With r2SCAN+rVV10, we obtain for K2SBr2Cl4 (space group I4/m) a nearest neighbours (S–Cl) of 2.33 Å, a nearest neighbours (S–Br) of 2.49 Å and a nearest neighbours (K–Cl) of 3.30 Å.
With r2SCAN+rVV10 shifted to the HSE06 gap, we obtain for C13H13N5S (space group P-1) a refractive index at 589 nm (at 30° from a) of 1.54, a refractive index at 589 nm (at 20° from b) of 2.00 and a refractive index at 589 nm (perpendicular to the ab plane) of 2.09.